Computed values

| Compound | Symmetry | Case | Theory | Remark | Result |
|---|---|---|---|---|---|
| H loss from cyclo[C(CH)CCHCHCH]* to the surface, giving cyclo[C(C)CCHCHCH]* + H*, on Al/Sc-terminated Al3Sc(111) | - | - | r2SCAN+rVV10//rev-vdW-DF2 | not checked against measurements | ΔrE for separately adsorbed species 0.50 eV |
| aluminum (Al) | Fm-3m | complex of off-centre F_Al with one H interstitial, 108-site supercell, pair separation 2.15 Å, 1 common host neighbor, F coordinated by 3 Al and H by 3 Al | r²SCAN | - | shortest hydrogen-aluminum distance 1.76 Å |
| ABC-type thermal ALD of Mo on Mo(110) (A = Mo(CO)6, B = HI, C = H2) | - | doses: 10 Pa for 2 s then 100 Pa for 10 s then 100 Pa for 10 s, with 5 s purges | a mean-field microkinetic model on RPBE//rev-vdW-DF2 (worse than guessing on published processes) | this model missed its lab check; the model has no sink for the precursor's carbon, so any that stays limits growth; saturation is unsure, as dense layers rebuild the surface; unlimited, CVD-like growth from an endless supply of gas, with solid C favoured | net Mo GPC at 100 °C 280 atoms/nm²; net Mo GPC at 200 °C 22000 atoms/nm²; net Mo GPC at 300 °C 1800 atoms/nm² |
| conversion of aqueous [In(CH3N5)(OH)(H2O)4]²⁺ to [In(CH2N5)(CH3N5)(OH)(H2O)3]⁺ by uptake of CH2N5⁻ and loss of H2O | - | ligand, in any protonation state: 5-aminotetrazolate | r2SCAN-D4/SMD//B3LYP-D4 with 12 explicit outer waters | the same calculation in ωB97M-V/SMD missed its lab check; the method's mean absolute error on like measurements is 1.9 log units | log10 of the complex formation constant at 25 °C 2.9 |
| Si(100)-(2×1) with one OH and one H on each dimer, all OH on the same side of the dimer row | - | etch step (*Si)2(*SiH)Si(OH) + HCl(g) → (*Si)(*SiH)SiCl(OH) + *SiH (HCl breaking the Si-Si back bond), lateral cell area of 1.18 nm² | ωB97M-V//r2SCAN+rVV10 with a CCSD(T) cluster correction | r2SCAN+rVV10 missed its lab check on barriers; a lower path may exist | barrier height measured from the adsorbed state 2.44 eV; ETS − E_separated reactants 2.00 eV; transition-state energy relative to the final state, ETS − EFS 2.44 eV |
| rhodium (Rh) | Fm-3m | yttrium replacing rhodium at the 60-degree (1/2)⟨110⟩ dislocation, b = 1/2⟨110⟩, line direction ⟨110⟩, slip plane (111), defect spacing of 8.0 Å along the line | RPBE on PBEsol geometries | the same calculation in r2SCAN missed its lab check in other metals | dislocation binding energy Eb (Eb > 0 means attraction) 1.11 eV |
| the gas-phase ligand exchange NbCl5 + SiH(CH3)3 → NbHCl4 + SiCl(CH3)3 | - | - | PW6B95-D3(BJ)//ωB97X-D3(BJ) | not checked against measurements | H(TS) − H(separated reactants) at 298 K on the singlet (S = 0) surface 37.2 kJ/mol |
| adsorbate cyclo[C(CH2CH3)(SiH3)CHCHCHCH] on a NiSi(111) slab with Ni and Si both in the terminating layer | - | - | optB88-vdW//rev-vdW-DF2 | the same calculation in rev-vdW-DF2 missed its lab check on binding energies; some starts fell apart, so it may be short-lived | ΔG_ads (harmonic approximation, 200 °C, 10 Pa) -0.21 eV; ΔG_ads (harmonic approximation, 300 °C, 10 Pa) 0.11 eV; ΔG_ads (harmonic approximation, 400 °C, 10 Pa) 0.42 eV |
| LiMgAuSn | F-43m | r2SCAN lattice parameters and atomic positions | GGA-PBEsol | the lattice has imaginary phonons at 295 K in one or more functionals | ρ₀ × λ, isotropic constant electron mean free path 25.4 ×10⁻¹⁶ Ω m² |
| SnO2 (P42/mnm) at a substitutional W doping level of 8.6×10²⁰/cm³ (3.12% of Sn positions) | - | periodically doped with neutral impurities, r2SCAN cell parameters from before doping, excluding SOC | LAK on r2SCAN geometries | the same calculation in HSE06 missed its lab check | m*_opt ∥ c (undoped host, rigid bands, same n) 0.335 m_0; basal-plane (⊥ c) electron conductivity mass of the pristine host under equivalent rigid-band n-type doping 0.409 m_0 |
| gas-phase dissociative electron attachment e⁻ + MeCpH → C6H7⁻ (SMILES [CH2]C1=CC=CC1) + H | - | parent molecule: 1-methylcyclopentadiene | CCSD(T)//ωB97X-D3(BJ) | not checked against measurements | 0 K thermochemical threshold energy 2.96 eV |
| tantalum carbide (TaC) | Fm-3m | γ-line for a rigid shift of 1/2[1-10] on the (110) plane, 2% biaxial tensile strain in the plane | r²SCAN | not checked against measurements | unstable stacking-fault energy, relaxed only along the normal 1463 mJ/m²; position of the unstable stacking fault as a fraction of the slip vector (normal relaxation only) 0.42; ideal shear strength (atoms relaxed only normal to the slip plane) 23.57 GPa |
| gaseous MgCl | - | name: magnesium monochloride | r2SCAN-D4//ωB97X-D3(BJ) | not checked against measurements | first vertical ionization energy 7.85 eV; AIE 7.79 eV; vertical first electron affinity 1.28 eV; adiabatic electron affinity 1.39 eV; anion VDE 1.49 eV |
| gallium zinc oxide (amorphous, 2 Ga per 1 Zn) | - | Ga atom (bonded to 5 O; 2.71 Å from the defect) at interstitial H (charge +1; as a hydroxyl; nearest metals Ga at 2.4 Å, Zn at 2.5 Å, Ga at 2.7 Å, Ga at 2.8 Å and Zn at 2.8 Å) | HSE06 on r2SCAN geometries | such values missed their lab check; a learned potential made the glass | C_Q (e²qQ/h) of ⁷¹Ga -16.4 MHz |
| unsupported 8-cation-layer (011) slab cleaved from ferroelectric o-Hf0.5Zr0.5O2 (Pca21) | - | polar axis c, Hf and Zr in alternate planes, at +1.5% biaxial strain, with 1 × (OH⁻ added on the positive face and H⁺ added on the negative face) per 39 Å² cell | r2SCAN+rVV10 | not checked against measurements | mean cation q_Bader (cation layer 1 from the +P face) 2.62 e; mean cation q_Bader (cation layer 2 from the +P face) 2.65 e; mean cation q_Bader (cation layer 3 from the +P face) 2.67 e; mean cation q_Bader (cation layer 4 from the +P face) 2.67 e; mean cation q_Bader (cation layer 5 from the +P face) 2.67 e; mean cation q_Bader (cation layer 6 from the +P face) 2.67 e |
| amorphous In2O3 (a-In2O3) | - | O atom (bonded to 4 In; 2.97 Å from the defect) at an O vacancy holding one H (charge +1; as H on metal; the missing O was bonded to 3 In; nearest metals In at 2.1 Å, In at 2.3 Å, In at 3.1 Å, In at 3.7 Å and In at 3.9 Å) | r²SCAN | not checked against measurements; a learned potential made the glass; includes a lasting rearrangement of the glass; without the cell's charged background, about 0.2 eV higher per unit of positive charge; with the core hole its sign may differ | O 1s binding energy shift in the initial-state approximation, relative to the O mean in the pristine film 0.20 eV; initial-state O 1s core-level binding energy shift relative to the same atom in the defect-free structure 0.12 eV |